Calculated properties

At the r2SCAN + Landauer transport level, the 28° asymmetric boundary joining the (-5 5 -6) and (-1 1 -4) faces of two theta-CuAl2 grains (remark: this method missed its lab check on pure metals' clean boundaries; may not be converged) shows a specific resistance of 1.21 fΩ m², a mean electron reflection probability (incident from the (-5 5 -6) grain) of 53.6 %, a mean electron reflection probability (incident from the (-1 1 -4) grain) of 57.1 % and a Landauer conductance per area of 0.4564 ×10¹⁵ S/m².
At the HSE06 ΔSCF level, a Si atom (bonded to 1 O at 1.68 Å and 3 Si at 2.38 to 2.59 Å; 1.4 Å from the defect's centre; 0.4 Å into the Si0.75Ge0.25 from the interface) at an O vacancy (charge 0; 0.7 Å into the amorphous SiO2 from the interface) in a stack of SiO2/Si0.75Ge0.25(001) system with the in-plane lattice parameter fixed to that of Si (remark: atoms' shifts narrowly missed their lab check; one small model of the interface; the alloy is an ordered stand-in; the frozen core made Si's shifts 12% too large in test molecules) shows a core-level Si 2p binding-energy shift (relative to the same atom without the defect) of -0.43 eV.
At the r2SCAN+rVV10 level, 6-atom Co nucleus on a Ti(0001) substrate (lowest form found, unreacted with the surface) (remark: this method missed its lab check; a larger cell may hold a lower, longer shape; the slab's magnetism may be an artefact; its magnetic state differs between methods) shows a binding energy per atom against isolated adatoms (positive if bound) of 0.37 eV, an energy to detach one atom as an isolated adatom of 0.66 eV, a binding energy per atom against free atoms (positive if bound) of 4.53 eV, an energy to split into adsorbed clusters of 4 and 2 atoms of 0.51 eV and an energy to split into adsorbed clusters of 3 and 3 atoms of 0.56 eV.
According to B2GP-PLYP-D3(BJ)//ωB97X-D3(BJ), the gas-phase dissociative ionization e⁻ + InMe2(NHtBu) → InMe(NHtBu) + CH3⁺ + 2 e⁻ (remark: not checked against measurements) has a thermochemical threshold energy at 0 K of 12.43 eV.
According to DFT-PBEsol, an anatase TiO2 supercell of 8 formula units with 1 Ti replaced by Ca and 1 O vacancy (lowest arrangement found, stress-free, space group Cm, the ideal anatase cell's axes a ≤ b) (remark: not checked against measurements; the anatase cell is probably only metastable; includes local shifts around the defects) has a mean polar displacement of Ti along a of 0.000 Å, a mean polar displacement of Ti along b of 0.033 Å and a mean polar displacement of Ti along c of 0.004 Å.
At the optB88-vdW//rev-vdW-DF2 level, SiHCl2 coadsorbed with a pre-existing Cp adlayer (1.9 per nm²) on Ni/Si-terminated NiSi(111) (1.54 nm² cell) (remark: the same calculation in rev-vdW-DF2 missed its lab check on clean surfaces; the clean surface's cell may differ in width) shows a change in adsorption energy from the clean surface (positive if weaker) of -0.19 eV.
According to DFT-r2SCAN, Pd on a lattice site (PdSi) in Si (remark: the spin is unsure) has a unpaired electrons (charge 0) of 0.0, a unpaired electrons (charge -1) of 1 and a local moment on the Pd atom (charge -1, in its PAW sphere) of 0.19 μB.
At the DFT-r2SCAN level, w-AlN:Lu with Lu at 16.7% of cation sites ((0001) film at +2% biaxial strain, one quasi-random Al40Lu8N48 cell) (remark: the same calculation in r2SCAN+rVV10 missed its lab check) shows an electromechanical coupling kt² of 16.8 %.
According to ωB97M-V/SMD//B3LYP-D4 with no outer waters, the aqueous species Co(C3H3NS)(H2O)5²⁺ (octahedral, quartet, ligand bound by 1 ring N; ligand, in any protonation state: thiazole) has an intrinsic atomic orbital charge on Co of 1.43 e, an intrinsic atomic orbital charge on the thiazole ligand of 0.12 e, a mean intrinsic atomic orbital charge per water ligand of 0.09 e, an intrinsic atomic orbital charge on the most positive H of 0.435 e and a spin population on Co of 2.79.
According to LAK ΔSCF on r2SCAN geometries, an O atom (bonded to 3 Hf at 2.06 to 2.22 Å; 3.0 Å from the defect's centre; 3.2 Å into the monoclinic HfO2(001) from the electrode's outer plane) at interstitial O (2.1 Å into the monoclinic HfO2(001) from the electrode's outer plane) in a stack of Ti3AlC(001)/m-HfO2(001)/Ti3AlC(001) stack (remark: atoms' shifts narrowly missed their lab check; one small model of the interface; includes a wider rearrangement of the stack; the stack's own moments are left out; the oxide's binding energies are probably too high) has a core-level O 1s binding energy (from the Fermi level, calibrated to one measured line) of 531.28 eV.
At the rev-vdW-DF2 level, the decomposition of adsorbed RuO(Me-amd) to adsorbed Ru(Me-amd) and adsorbed O on ruthenium (10-15) (Me-amd: N,N'-dimethylacetamidinate) (remark: this method puts whole depositions too far uphill) shows a reaction energy (each species adsorbed separately) of -0.20 eV.
At the LAK with a full core hole on r2SCAN geometries level, an O atom (neighbours Zn at 1.93 Å (which has 4 O), Zn at 1.95 Å (4 O), Zn at 1.99 Å (4 O), Zn at 2.03 Å (3 O); 2.96 Å from the defect) at an O vacancy (charge 0; the missing O was bonded to 1 In, 1 Ga and 1 Zn; nearest metals In at 1.1 Å, Zn at 1.8 Å, Ga at 2.9 Å, Zn at 3.1 Å and Zn at 3.3 Å) in amorphous InGaZnO_x (In/Ga/Zn molar ratio 1/1/4) (1 eV broadening, energy scale calibrated to ZnO's measured peak) (remark: not checked against measurements; a learned potential made the glass) shows a peak cross-section of the O K-edge absorption (1st of 2 peaks) of 1.03 Mb and a peak cross-section of the O K-edge absorption (2nd of 2 peaks) of 0.38 Mb.
At the PBEsol + non-self-consistent spin-orbit coupling on rescaled r2SCAN geometries level, RuAl (Pm-3m) (remark: not checked against measurements) shows a bulk ballistic conductance per area at 300 K (along [10-1]) of 1.34 ×10¹⁵ S/m².
At the DFT (LDA) level, germanium-doped zinc blende GaN, 6.25% of cation sites, with vacancy compensation on 2.08% of cation sites (stress-free, one quasi-random Ga44Ge3N48 cell) (remark: not checked against measurements) shows a lattice constant a of 4.454 Å.
According to ωB97M-V//ωB97X-D3(BJ), the gas-phase dissociative electron attachment e⁻ + PH2(OtBu) → PH2⁻ + OtBu (remark: not checked against measurements) has a thermochemical threshold energy at 0 K of 2.16 eV.
At the r2SCAN with a full core hole level, an O atom (neighbours Ga at 1.83 Å (which has 5 O), Zn at 1.86 Å (4 O), Zn at 2.00 Å (5 O)) in amorphous InGaZnO_x (In/Ga/Zn molar ratio 1/2/1) (defect-free, quenched sample 4, 1 eV broadening, energy scale calibrated to ZnO's measured peak) (remark: such values missed their lab check; a learned potential made the glass) shows an onset of the O K-edge absorption (where the cross-section reaches 0.25 Mb) of 532.23 eV, a centroid of the O K-edge absorption (over 528 to 548 eV) of 538.68 eV, a peak energy of the O K-edge absorption (1st of 3 peaks) of 534.7 eV, a peak energy of the O K-edge absorption (2nd of 3 peaks) of 536.0 eV and a peak energy of the O K-edge absorption (3rd of 3 peaks) of 539.6 eV.
At the DFT (LDA) level, Ru at the Σ5 (001) twist grain boundary in fcc Cu (substituting for Cu, 3.13 solute atoms per nm²) (remark: the functionals differ on the solute's moment) shows a magnetic moment of the Ru solute of 0.00 μB.
According to r2SCAN+rVV10, an O atom (in C2H5O; bonded to C, and to Si of the surface) of reacted Si(OEt)4 (split into C6H15O3Si (on O) and C2H5O (on Si)) on dried amorphous SiO2, with strained, exposed Si and 1.4 free OH per nm² (coverage 0.69 per nm²) (remark: one small patch, and a learned potential made the glass; the surface is metastable, as it has a lower form; other products may be lower) has a bond length O-C of 1.43 Å, a bond length O-Si (to the surface) of 1.62 Å and a height above the adsorbate-free surface's top heavy atom of 0.0 Å.
At the LAK on r2SCAN geometries level, an O atom (bonded to 3 In; 1.82 Å from the defect) at an O vacancy holding two H (charge +2; as one H on metal and a hydroxyl; the missing O was bonded to 3 In and 1 Ga; nearest metals Ga at 1.9 Å, In at 2.3 Å, In at 2.4 Å, In at 2.6 Å and In at 3.5 Å) in a-InGaZnO4 (low density, 5.53 g/cc) (remark: such values missed their lab check; a learned potential made the glass; includes a lasting rearrangement of the glass; the sign means little, as η is near 1) shows a quadrupole coupling C_Q of ¹⁷O of 3.48 MHz.
According to DFT-r2SCAN, an O atom (bonded to 3 In and 1 Ga; 3.63 Å from the defect) at an O vacancy (charge 0; the missing O was bonded to 2 In and 1 Ga; nearest metals Ga at 1.6 Å, In at 2.0 Å, In at 2.6 Å, In at 2.9 Å and In at 3.7 Å) in amorphous In-Ga oxide (In:Ga = 3:1) (remark: such values missed their lab check; a learned potential made the glass) has a quadrupole coupling C_Q of ¹⁷O of -2.32 MHz and a field-gradient asymmetry η of 0.46.
According to HSE06-D3(BJ)//r2SCAN+rVV10, the ligand transfer F* + Zn(CH3)2 → CH3* + ZnF(CH3), which hands CH3 to a top Hf atom (originally bonded to 5 F and 3 O) on F-terminated m-HfO2(-111) (18.3 F nm⁻²) (1.31 nm² cell) (remark: r2SCAN+rVV10 missed its lab check on barriers; a lower path may exist; the starting site has a lower form; the surface is metastable, as it has a lower form) has an activation barrier (from the adsorbed state) of 0.77 eV, a transition-state energy (relative to the separated reactants) of 0.26 eV, a reverse barrier (from the adsorbed products) of 0.96 eV and an overall barrier (largest rise from any state to a later one, desorption included) of 1.84 eV.
According to ωB97M-V//ωB97X-D3(BJ), the complex formed between MoO2Br2 and CH3 prior to the gas-phase abstraction yielding MoO2Br and CH3Br (doublet) (remark: not checked against measurements) has an enthalpy at 298 K relative to the separated reactants of -7.0 kJ/mol.
At the B3LYP-D4/C-PCM with 12 explicit outer waters level, aqueous [Ag(NH3)4]⁺ (tetrahedral, singlet) (remark: a species often fell apart among outer waters) shows a mean bond length from Ag to ammonia of 2.385 Å, a number of hydrogen bonds donated to the outer waters of 4 and a number of hydrogen bonds accepted from the outer waters of 0.00.
According to RPBE//rev-vdW-DF2, the splitting of surface-bound Zn(C2H5) into one zinc adatom and adsorbed C2H5 on the (0001) face of cobalt has an activation barrier from the adsorbed reactant of 1.28 eV.
At the DFT-HSE06 level, InRhLa (#189) (r2SCAN structure) shows a ballistic conductance per area (across the (0001) plane) of 0.506 ×10¹⁵ S/m², a ballistic conductance per area (across the (10-10) plane) of 0.334 ×10¹⁵ S/m², a ballistic conductance per area (across the (11-20) plane) of 0.337 ×10¹⁵ S/m² and a ballistic conductance per area (across the (10-11) plane) of 0.493 ×10¹⁵ S/m².
At the dielectric-dependent range-separated hybrid r2SCAN level, N on Se's site in free-standing monolayer GeSe (puckered) (remark: such values missed their lab check) shows a transition level above valence band (+1/0) of 0.20 eV, a transition level below conduction band (+1/0) of 2.45 eV, a transition level relative to the vacuum level (+1/0) of -5.31 eV, a transition level above valence band (0/-1) of 0.89 eV, a transition level below conduction band (0/-1) of 1.76 eV and a transition level relative to the vacuum level (0/-1) of -4.62 eV.
At the DFT-r2SCAN level, a vacancy of O next to a vacancy of O in Si2N2O (Cmc21) (charge -2) (remark: the vacancy's electrons may be shared out unevenly) shows a Bader charge of Si (one atom 3.9 Å from the defect's centre) of 3.12 e and a Bader charge of O (one atom 3.9 Å from the defect's centre) of -1.64 e.
At the collision-limit rate theory on PW6B95-D3(BJ)//ωB97X-D3(BJ) level, the gas-phase ligand-exchange reaction AlF3 + Al(CH3)2Cl → AlClF2 + Al(CH3)2F (remark: not checked against measurements; no saddle was found, and the real rate may be far lower; the pair may be trapped as a complex) shows a log10 of an upper bound on the rate constant in cm³ molecule⁻¹ s⁻¹ (100 °C, high-pressure limit) of -9.6, a log10 of an upper bound on the rate constant in cm³ molecule⁻¹ s⁻¹ (200 °C, high-pressure limit) of -9.5, a log10 of an upper bound on the rate constant in cm³ molecule⁻¹ s⁻¹ (300 °C, high-pressure limit) of -9.5 and a log10 of an upper bound on the rate constant in cm³ molecule⁻¹ s⁻¹ (400 °C, high-pressure limit) of -9.4.
At the ωB97M-V/SMD//B3LYP-D4 with 12 explicit outer waters level, aqueous-phase [Ce(OH)2(H2O)5]+ (capped trigonal prismatic, doublet) shows a mean total intrinsic atomic orbital charge on the outer waters of 0.04 e.
According to r2SCAN with half a core hole, an O atom (neighbours Ga at 1.82 Å (which has 4 O), Ga at 1.90 Å (5 O), Ga at 1.97 Å (5 O)) in amorphous Ga2O3 (defect-free, quenched sample 3, 1 eV broadening, energy scale calibrated to ZnO's measured peak) (remark: such values missed their lab check; a learned potential made the glass) has an onset of the O K-edge absorption (where the cross-section reaches 0.25 Mb) of 532.81 eV, a centroid of the O K-edge absorption (over 528 to 548 eV) of 539.43 eV, a peak energy of the O K-edge absorption (1st of 3 peaks) of 534.8 eV, a peak energy of the O K-edge absorption (2nd of 3 peaks) of 538.4 eV and a peak energy of the O K-edge absorption (3rd of 3 peaks) of 541.4 eV.
At the transition-state theory on rev-vdW-DF2//r2SCAN+rVV10 level, the reaction ZnEt2 → C4H9Zn* + H* (by C-H scission; ZnEt2 = diethylzinc) at a full inhibitor layer of aniline (bound by aniline → C6H6N* + ½ H2; 2.6 per nm²) on clean Mo(110) surface (1.54 nm² cell, gas at 10 Pa) (remark: not checked against measurements; assumes that the H is carried off; its electronic state is in doubt; the inhibitors move aside, over an unknown barrier; with estimated vibrations) shows a log10 of the net rate per site in s⁻¹, ignoring competing reactions (150 °C) of -17.6, a log10 of the net rate per site in s⁻¹, ignoring competing reactions (250 °C) of -14.2 and a log10 of the net rate per site in s⁻¹, ignoring competing reactions (350 °C) of -11.9.
At the RPBE on r2SCAN geometries level, Cu on Si's site in CoSi2 (Fm-3m) (remark: not checked against measurements) shows a solution energy (against bulk Cu and bulk Si) of 1.47 eV.